Calculations on Pt impurity in HfC (Fm-3m) (chemical-potential range limited by precipitation of the pure elements or by vacancies forming spontaneously, without other compounds as competing phases) with optB86b-vdW on r²SCAN geometries (remark: the same calculation in r2SCAN missed its lab check; this route is in doubt) yield an activation energy for Hf-vacancy-mediated diffusion at equilibrium under Hf-rich conditions, referenced to the most stable site of 13.80 eV and a Q (V_Hf mechanism, equilibrium, C-rich, from the most stable site) of 10.53 eV.